Simulation summary

Task: estimate the r²SCAN result for the (101) surface of YPd5Ga2 in I4/mmm (ending in Pd over Pd and Ga).
Answer: electron work function 4.4 eV